formula & symmetry & method & bulk elastic modulus [GPa] \\
\hline
tetragonal CuOTl & I4$_{1}$/a & r²SCAN+U & 20 \\